| crystal | symmetry | system | theory | remark | result |
|---|---|---|---|---|---|
| a (110) superlattice of perovskite BaTiO3 and BaSnO3 | - | 1 and 1 cation planes in turn, stress-free, space group P4mm, pseudocubic axes a ≤ b | LDA | the same calculation in r2SCAN+rVV10 missed its lab check | soft-mode frequency along a 102 cm-1; soft-mode frequency along b 102 cm-1; soft-mode frequency along c 141 cm-1; soft-mode share of the ionic permittivity along a 0.19; soft-mode share of the ionic permittivity along b 0.19; soft-mode share of the ionic permittivity along c 0.30 |
| 2H-AlN | - | (Be_Al–Ca_Al) defect complex, charge -1, spin 1/2, about C1 symmetry, nucleus: N with 4 Al at 1.86 to 1.90 Å, 2.82 Å from the atom with the most spin | r²SCAN on HSE06 geometries | in a test radical the isotropic part was over 25% off the all-electron value | isotropic ¹⁴N hyperfine coupling a 2.75 MHz; axial ¹⁴N hyperfine coupling b (A∥ = a + 2b) 1.94 MHz |
| amorphous InZnO_x (In/Zn = 2/1) | - | O atom (neighbours Zn at 2.10 Å (which has 4 O), In at 2.13 Å (5 O), In at 2.15 Å (6 O), In at 2.21 Å (6 O)), pristine, quenched model 2, 1 eV broadening, energies calibrated against the measured ZnO peak | r²SCAN with half a core hole | not checked against measurements; a learned potential made the glass | peak cross-section of the O K-edge absorption (1st of 4 peaks) 1.03 Mb; peak cross-section of the O K-edge absorption (2nd of 4 peaks) 0.75 Mb; peak cross-section of the O K-edge absorption (3rd of 4 peaks) 0.95 Mb; peak cross-section of the O K-edge absorption (4th of 4 peaks) 0.39 Mb |
| 4H-SiC | P63mc | Al on Si's site next to Be on Si's site, 4H polytype, charge -1, spin 1, on the hexagonal site of Si and the hexagonal site of Si, about C1 symmetry, nucleus: Si with 4 C at 1.84 to 1.90 Å, 1.87 Å from the atom with the most spin | HSE06 | the ground state is unsure | net spin on the atom (in its Voronoi cell) 0.006 electrons; net s spin on the atom (in its PAW sphere) -0.003 electrons; net p spin on the atom (in its PAW sphere) -0.005 electrons; net d spin on the atom (in its PAW sphere) 0.010 electrons |
| baddeleyite-type HfO2 | - | (In_Hf–Cu_i) defect complex, charge -1, spin 1/2, about C1 symmetry, nucleus: Hf with 7 O at 2.04 to 2.28 Å, 4.36 Å from the atom with the most spin | PBEsol on HSE06 geometries | hardly checked against measurements for such a metal; this charge is never the stable one; the orbital term is left out, and may be large; the isotropic part lacks core polarization | isotropic ¹⁷⁷Hf hyperfine coupling a 44.3 MHz; axial ¹⁷⁷Hf hyperfine coupling b (A∥ = a + 2b) 1.30 MHz |
| α-cristobalite SiO2(101) with 4.9 single silanols per nm² | - | reaction O-Co(iPr-amd)* + H2S → O-Co(SH)* + HiPr-amd (co-reactant's ligand exchange; following O-H* + Co(iPr-amd)2 → O-Co(iPr-amd)* + HiPr-amd; the grafted Co is bonded to one O and one OH of the surface; iPr-amd = N,N'-diisopropylacetamidinato), 1.63 nm² cell | rev-vdW-DF2//r²SCAN+rVV10 | not checked against measurements; the reference surface isn't in its lowest form; the reference surface relaxed to a lower form | adsorption energy before reaction (negative if bound) -0.45 eV; reaction energy (from the separated reactants to the separated products) 0.23 eV; reaction energy (from the separated reactants to the separated products, at the best site found) 0.18 eV; reaction energy (from the separated reactants to the adsorbed products, before desorption) -0.94 eV; desorption energy of the gaseous product 1.18 eV |
| monoclinic ZrO2 | P21/c | La on Zr's site next to Ti on Zr's site, charge -2, spin 1/2, about C1 symmetry | HSE06 | - | net spin on all the La atoms 0.00 electrons; net spin on all the O atoms 0.08 electrons; net spin on all the Ti atoms 0.90 electrons; net spin on all the Zr atoms 0.02 electrons |
| Mo(110) covered by half a monolayer of O in 3-fold hollow sites with (2×1) periodicity | - | band of the rock of NH2 bonded to two Mo (mixed with the twist of NH2 bonded to two Mo; the higher in wavenumber of 2 such; one mode per cell) at the reacting site after the step NH3 → NH2* + H* (NH3 dissociates at a bond to H), 1.1 nm² surface cell | rev-vdW-DF2 | such values missed their lab check in r2SCAN+rVV10; the product may have lower forms | harmonic wavenumber 711 cm-1 |
| Al | Fm-3m | Be on Al's site | PBEsol on r²SCAN geometries | not checked against measurements | solution energy (against bulk Be) 0.67 eV |
| amorphous GaZnO_x (Ga/Zn = 5/1) | - | O atom (bonded to 2 Ga and 1 Zn; 2.53 Å from the defect) at interstitial H (charge -1; as H on metal; nearest metals Zn at 1.7 Å, Ga at 1.7 Å, Ga at 2.6 Å, Ga at 2.6 Å and Ga at 3.3 Å) | r2SCAN | such values missed their lab check; a learned potential made the glass; usually not the lowest form at this charge | quadrupole coupling C_Q of ¹⁷O 5.02 MHz; field-gradient asymmetry η 0.76 |
| acetic acid adsorbed on bare Ru(10-10) | - | coverage 1.09 per nm², intact | r²SCAN+rVV10 | this method missed its lab check | adsorption energy (negative if bound) -1.34 eV |
| Ta4N3 | I4/mmm, no. 139 | F_i, energetically most favorable site, F supplied by HF precursor, H2 given off | PBEsol on rescaled r²SCAN geometries | not checked against measurements | solution energy (without zero-point energy) 2.84 eV; solution energy (with zero-point energy from r2SCAN) 2.78 eV |